We ran r2SCAN meta-GGA on Ca2 Nb3 O9 Sr1 in P-3m1, #164 (remark: doubtful: the cell and its end members may not have kept one structure) and found that its ΔH_mix relative to SrNbO3 (Pm-3m) and CaNbO3 (Pm-3m) is 0.368 meV per atom.